Task: estimate the r2SCAN result for orthorhombic Mg6SeTe7Zn2 (Imm2, No. 44) (remark: doubtful: the cell and its end members may not have kept one structure).
Answer: formation energy referenced to the Cmmm phases of Mg3ZnTe4 and Mg3ZnSe4 -3.438 meV atom⁻¹